[r²SCAN molecular dynamics] non-crystalline SiO2 with F, in reconstructed form, one impact of a neutral 5 eV Cl atom, projectile launched perpendicular to the surface, aimed to miss fluorine 1.4 Å deep by 0.56 Å and silicon 2.3 Å deep by 0.92 Å, 0 K substrate, depths taken from the highest host atom, negative above it (remark: the total energy wasn't well conserved; one trajectory, not a mean; a learned potential made the glass): ΔPE at 1.3 fs = -0.05 eV, ΔPE at 13.3 fs = -0.05 eV, ΔPE at 25.5 fs = 0.66 eV, ΔPE at 36.1 fs = 2.13 eV, ΔPE at 44.8 fs = 1.51 eV, ΔPE at 82.2 fs = 2.72 eV
[HSE06] monoclinic hafnium dioxide [P21/c], In-Sc pair (InHf–ScHf), charge -1, spin 1/2, about C1 symmetry, nucleus: In with 7 O at 2.10 to 2.40 Å, part of the defect, 2.4 Å from the atom with the most spin (remark: a lower, rearranged state exists; the isotropic part lacks core polarization): smallest-magnitude principal value of the ¹¹⁵In hyperfine tensor = -138 MHz, principal ¹¹⁵In hyperfine coupling constant of intermediate magnitude = -150 MHz, largest-magnitude principal value of the ¹¹⁵In hyperfine tensor = -152 MHz